Computed values

DFT-HSE06 gives the Ca_Al–H_i complex in α-Al2O3 in No. 167 (charge -1, spin 1/2, about C1 symmetry, nucleus: Ca with 6 O at 2.07 to 2.29 Å, part of the defect, 2.71 Å from the atom with the most spin) (remark: this charge is never the stable one) an eQV_zz/h for ⁴³Ca of -4.03 MHz, an electric field gradient asymmetry parameter of 0.30, a net spin within the atom's Voronoi cell of -0.002 electrons, a PAW-sphere s spin population of the atom of -0.001 electrons and a d-orbital spin population in the atom's PAW sphere of -0.002 electrons.

DD-PBE0 on HSE06 geometries predicts that Ca on Al's site next to Ge on Al's site in wurtzite AlN in P63mc (charge +1, spin 1/2, about C1 symmetry, nucleus: Ca with 5 N at 2.17 to 2.90 Å, part of the defect, 2.21 Å from the atom with the most spin) has an eQV_zz/h for ⁴³Ca of -3.43 MHz and a net spin within the atom's Voronoi cell of 0.049 electrons.

r2SCAN on HSE06 geometries gives Ca on Ga's site next to In on Ga's site in β-Ga2O3 in C2/m (charge +1, spin 1, on the Ga site with 6 O at a mean 2.00 Å and the Ga site with 6 O at a mean 2.00 Å, about C1 symmetry, nucleus: Ca with 6 O at 2.13 to 2.32 Å, part of the defect, 2.32 Å from the atom with the most spin) an eQV_zz/h for ⁴³Ca of 4.12 MHz and a net spin within the atom's Voronoi cell of -0.006 electrons.

DFT-HSE06 predicts that the Ca_Ga–H_i complex in GaN (charge +1, spin 1/2, about C1 symmetry, nucleus: Ca with 4 N at 2.20 to 2.28 Å, part of the defect, 2.28 Å from the atom with the most spin) has an eQV_zz/h for ⁴³Ca of -3.49 MHz, an electric field gradient asymmetry parameter of 0.20, a net spin within the atom's Voronoi cell of 0.043 electrons, a PAW-sphere s spin population of the atom of 0.008 electrons, an integrated p spin density inside the atomic PAW sphere of 0.009 electrons and a d-orbital spin population in the atom's PAW sphere of 0.027 electrons.